Simulation summary

monoclinic SiO<sub>2</sub> (space group C2/m, monoclinic), Br<sub>O</sub> defect (site 4 of 8), 1/24 substitution by HISS (remark: doubtful) -> calculated largest gap near E<sub>F</sub> 2.780 eV; vs expt.: undoped SiO2 (quartz, P3121): band gap = 9.0 eV (approximate)
ZnSiO3 (space group Ibam), Pb substituting for Zn, 1 in 8 by HSE -> calculated largest gap near E<sub>F</sub> 4.832 eV, calculated ε(lowest unoccupied) − ε(highest occupied) 4.832 eV
tetragonal Sr<sub>8</sub>AuP<sub>5</sub> (space group I-4, tetragonal) by B1WC -> calculated largest gap near E<sub>F</sub> 1.941 eV, calculated ε(lowest unoccupied) − ε(highest occupied) 1.941 eV
HgZnSe2 (space group P1) by GW (G₀W₀@r2SCAN) -> calculated largest gap near E<sub>F</sub> 0.631 eV, calculated ε(lowest unoccupied) − ε(highest occupied) 0.631 eV
K8CaSe9 (space group Cm), middle pair by DFT-LDA -> calculated largest gap near E<sub>F</sub> 0.245 eV, calculated ε(lowest unoccupied) − ε(highest occupied) 0.245 eV
titanite-type CaGe<sub>2</sub>O<sub>5</sub> (space group C2/c, monoclinic), Mg<sub>Ge</sub> defect (6-fold site), 1/8 substitution by GGA-PBEsol (remark: doubtful: the cells may differ in a second way, such as a distortion that only some of them made, so their differences needn't come from the stated change) -> calculated largest gap near E<sub>F</sub> 2.816 eV
orthorhombic Al<sub>3</sub>PAsSb (space group C222, orthorhombic) by PBEsol0 -> calculated largest gap near E<sub>F</sub> 2.134 eV, calculated ε(lowest unoccupied) − ε(highest occupied) 2.134 eV
monoclinic GaI<sub>2</sub> (space group Cm, monoclinic), Br<sub>I</sub> defect (site 3 of 3), 1/16 substitution by vdW-DF3-opt1 -> calculated largest gap near E<sub>F</sub> 2.224 eV, calculated ε(lowest unoccupied) − ε(highest occupied) 2.224 eV
hexagonal La<sub>3</sub>AgSiSe<sub>7</sub> (space group P6<sub>3</sub>, hexagonal), As<sub>Se</sub> defect (site 1 of 3), 1/28 substitution by r²SCAN -> calculated largest gap near E<sub>F</sub> 1.681 eV, calculated ε(lowest unoccupied) − ε(highest occupied) 0.000 eV
monoclinic Cd<sub>3</sub>ZnS<sub>3</sub>Se (space group Cm, monoclinic) by HSE -> calculated largest gap near E<sub>F</sub> 1.959 eV, calculated ε(lowest unoccupied) − ε(highest occupied) 1.959 eV
orthorhombic Ga<sub>5</sub>AlN<sub>6</sub> (space group Pmm2, orthorhombic) by HSEsol -> calculated largest gap near E<sub>F</sub> 3.286 eV, calculated ε(lowest unoccupied) − ε(highest occupied) 3.286 eV
orthorhombic Ba<sub>2</sub>CdTe<sub>3</sub> (space group Pnma, orthorhombic) by r2SCAN+D3(BJ)-ATM -> calculated largest gap near E<sub>F</sub> 1.867 eV, calculated ε(lowest unoccupied) − ε(highest occupied) 1.867 eV